r²SCAN predicts that ErAu4 [I4/m] has an interband ε<sub>2</sub> at 3 eV of 10 and an interband ε<sub>2</sub> at 5 eV of 7.7.

r²SCAN gives Ir<sub>5</sub>Sc<sub>2</sub>Ge [Pbam] an interband ε<sub>2</sub> at 3 eV of 24 and an interband ε<sub>2</sub> at 5 eV of 12.

r²SCAN predicts that NbFe4Pd [F-43m] has an interband ε<sub>2</sub> at 0.5 eV of 90, an interband ε<sub>2</sub> at 0.75 eV of 76, an interband ε<sub>2</sub> at 1 eV of 56, an interband ε<sub>2</sub> at 1.25 eV of 47, an interband ε<sub>2</sub> at 1.5 eV of 40 and an interband ε<sub>2</sub> at 2 eV of 28.

r²SCAN gives Zr<sub>4</sub>C<sub>3</sub>P [P6<sub>3</sub>/mmc] an interband ε<sub>2</sub> at 3 eV of 13 and an interband ε<sub>2</sub> at 5 eV of 9.4.